Calculations on O15 Pb5 Ti3 Zr2 [Pmm2] with DFT (r2SCAN) yield a b-axis hole mass mh,b of 0.45 m₀, a mh* along a of 0.57 m₀ and a hole effective mass along the c axis of 1.1 m₀.

Calculations on Cs1 F6 I1 [R-3] with DFT (r2SCAN) yield a hole effective mass in the ab plane of 16 m₀ and a hole effective mass along the c axis of 20 m₀.